According to rev-vdW-DF2, the reaction Hf(CH3O)(MeCp)2(NH2)* + H* → Hf(MeCp)2(NH2)* + CH3OH* on Hf/N-terminated HfN(100) (remark: this method puts whole depositions too far uphill) has a reaction energy E_rxn, non-interacting separate adsorbates of 1.77 eV.

According to r²SCAN+rVV10//rev-vdW-DF2, the dissociation AlH2(acac)* → AlH2* + acac* on the Al/Ru-terminated RuAl(110) surface (acac: acetylacetonate) (remark: the same calculation in rev-vdW-DF2 missed its lab check; only an estimate, as no saddle converged; the slab's lower magnetic state isn't used) has a forward barrier E_a,fwd, referenced to the adsorbed reactant of 2.64 eV and an energy of the activated complex relative to the reactant in the gas phase of -1.60 eV.

At the r²SCAN level, a Si dangling bond (backed by two Si and one Ge, a model of the Pb1 centre) near the interface of SiO2 on Si0.75Ge0.25(001) strained to Si (1.0 Å into the Si0.75Ge0.25 from interface 1, total charge 0, reaction: Si-Cl + H2O → Si-OH + HCl) (remark: one path at one site in one model; an end point may not be fully relaxed; not checked against measurements) shows an initial-state energy E_IS referenced to the isolated neutral passivated dangling bond and H2O(g) of -0.33 eV, a transition-state energy E_TS referenced to the isolated neutral passivated dangling bond and H2O(g) of 0.84 eV and an energy of the final state with respect to the neutral passivated site alone and a free H2O molecule of 0.17 eV.

At the PBEsol on HSE06 geometries level, Ru substituting for Ge (Ru_Ge) in argutite (GeO2) (charge +1, spin 3/2, about D2h symmetry, nucleus: O with 3 Ge at 1.88 to 1.91 Å, 3.45 Å from the atom with the most spin, mean of 4 alike) (remark: not a gapped ground state in this method) shows an isotropic hyperfine parameter a for ¹⁷O of -3.04 MHz, an anisotropic ¹⁷O hyperfine coupling constant b (A∥ = a + 2b) of -0.80 MHz, a quadrupolar coupling constant χ of oxygen-17 of 7.95 MHz and a N↑ − N↓ in the atom's Voronoi cell of 0.019 electrons.

According to r²SCAN ΔSCF on r²SCAN+rVV10 geometries, a surface Ga atom (bonded to 3 O, and to Cl of the adsorbate; 0.2 Å below the adsorbate-free surface's top heavy atom) beside reacted AlMe2Cl (split into CH3AlCl (on Ga and O) and CH3 (on Ga)) on bare β-Ga2O3(010) (coverage 0.73 per nm²) (remark: its lab check passed, but had no case like this; the surface is metastable, as it has a lower form; its calibration, in a metal, may not carry over; other products may be lower) has a Ga 2p3/2 BE (vs. E_vac of the adsorbate-free surface, one-point calibration to experiment) of 1123.25 eV.

According to ωB97M-V/C-PCM//B3LYP-D4, the oxidative attack of aqueous H2O2, together with NH3, on the Si–Ge bond of the SiGe model cluster SiH3-GeH3 (3 further explicit waters, etchant at 1 mol/L, its parts already together, an alternative to the lowest path found, multistep oxidation) (remark: this method missed its lab check; the vibrations don't confirm a saddle; ωB97M-V's barriers for Ge and SiGe are far above those from measured etch rates) has a largest free energy barrier at 25 °C measured from the reactants or any preceding minimum of 98.5 kJ/mol.

At the HSE level, the vacancy-Ge pair (Va_O–Ge_Zr) in monoclinic ZrO2 (charge +1, spin 1/2, on the O site with 3 Zr at a mean 2.09 Å, about C1 symmetry, nucleus: Ge with 4 O at 1.82 to 2.09 Å, part of the defect and with the most spin) (remark: this charge is never the stable one) shows a ⁷³Ge quadrupolar coupling constant of 26.6 MHz, an EFG asymmetry (V_xx − V_yy)/V_zz of 0.70, a N↑ − N↓ in the atom's Voronoi cell of 0.476 electrons, a N_s↑ − N_s↓ in the atom's PAW sphere of 0.248 electrons, a net p-electron spin within the atom's projector augmented-wave sphere of 0.121 electrons and a d-projected spin magnetization within the atom's PAW sphere of 0.004 electrons.

At the r²SCAN level, Ag substituting for Ga (Ag_Ga) in zinc-blende GaP [F-43m] (charge -2, atom: Ga with 4 P at 2.30 to 2.38 Å, 3.8 Å from the defect) shows a ground-state partial charge on gallium from Bader analysis of 0.79 e and a shift in the QTAIM atomic charge of Ga from its value in the defect-free crystal of -0.01 e.

At the r²SCAN level, an H atom (neighbours Zn at 1.66 Å (which has 3 O), Ga at 1.72 Å (5 O); nearest O at 2.53 and 2.60 Å) at interstitial H (charge -1; as H on metal; nearest metals Zn at 1.7 Å, Ga at 1.7 Å, Zn at 2.7 Å, Zn at 3.0 Å and Zn at 3.1 Å) in amorphous Ga-Zn-O with Ga:Zn = 1:2 (remark: such values missed their lab check, which had only other elements; a learned potential made the glass; usually not the lowest form at this charge) shows a ²H quadrupole coupling constant C_Q of 0.074 MHz and an electric-field-gradient (EFG) asymmetry η of 0.23.

At the r²SCAN molecular dynamics level, the recoil ejection of Zn(SH) from the surface of zinc-blende ZnS(110), with one H2S for each top Zn, a third of them split into SH and H (kick along the outward normal to the group Zn(SH) as a whole, which has 3 Zn-S bonds to the surface and whose Zn lies 2.71 Å below the highest atom, 1.22 nm² cell at 0 K, one trajectory after a recoil of 10.83 eV) shows a normal kinetic energy of Zn(SH) at 92.92 fs of 4.03 eV, a normal kinetic energy of Zn(SH) at 112.72 fs of 3.06 eV, a normal kinetic energy of Zn(SH) at 134.72 fs of 2.25 eV, a normal kinetic energy of Zn(SH) at 161.12 fs of 1.59 eV, a normal kinetic energy of Zn(SH) at 191.92 fs of 1.08 eV and a normal kinetic energy of Zn(SH) at 229.32 fs of 0.73 eV.

At the PBEsol ΔSCF on r²SCAN+rVV10 geometries level, a C atom (in C2H7OSn; bonded to 3 H and Sn; one of 2 alike) of the adsorbed product of the step O-SnMe3* + H2O → O-SnMe2(OH)* + CH4 (earlier: SnMe4 binds at O-H and loses Me as CH4) on hydroxylated wurtzite ZnO(0001) (5.6 bridging OH/nm²) (coverage 0.92 per nm²) (remark: not checked against measurements; the slab has an unscreened polarization field; the product may have lower forms) shows a core-level C 1s binding-energy shift (relative to C bonded to 3 H and Sn in gaseous SnMe4) of -1.68 eV.

At the HSE level, an O vacancy near the interface of nitrided SiO2 on 4H-SiC(11-20) (5.3 Å into the amorphous SiO2 from interface 1, at a site bonded to 2 Si, Fermi level at the VBM of 4H-SiC, against O2 molecules) (remark: one site in one model; not checked against measurements) shows a formation energy of the +2 charge state of 6.43 eV, a formation energy of the +1 charge state of 6.56 eV and a formation energy of the 0 charge state of 5.68 eV.